Calculated properties

At the r2SCAN+U+rVV10 level, (H3O)2LiTiF6 [C2/m] shows a computed bandgap of 2.24 eV.

According to r2SCAN+rVV10, calcium monoselenide (CaSe) [P63/mmc] has a selenium 4p occupation number per atom of 5.4 and a mean energy of the filled selenium 4p states measured from the valence band edge of -1.66 eV.